Q: What does r2SCAN+rVV10 give for one zinc atom on an unsupported 1T-HfS2 monolayer with two sulfur vacancies, one on each side, at the closest possible distance (activated state for permeation through the membrane)?
A: The shortest Zn-S distance is 2.50 Å.